Calculated properties

pyrite-type SiN₂, under biaxial strain of +2.4% in the (001) plane, other dimensions fixed
functional: HSE06+BSE
n_BSE(589 nm): 2.385

CrSe2 (Pa-3)
functional: PBEsol
DOS near EF (about ±0.4 eV): 0.441 states/eV per atom
spin polarisation near the Fermi level: -24.37 %
highest spin moment of any atom: 2.357 μ_B

SnGe₄Si (Imm2), under 3 GPa pressure
functional: PBEsol
remark: without LO-TO splitting
top zone-centre optical mode: 380 1/cm

zinc-blende HgSe (F-43m)
functional: HSEsol
computed VBM–CBM gap: 0.00 eV
measured: band gap 0.0 eV (zero-gap material)